Calculated properties

At the PBEsol level, wurtzite zinc oxide (P6_3mc, no. 186) ((10-10) biaxial strain, ε = +1.2%) shows a strain energy of 1.963 meV atom⁻¹ and a mean in-plane stress (negative in compression) of 2.240 GPa.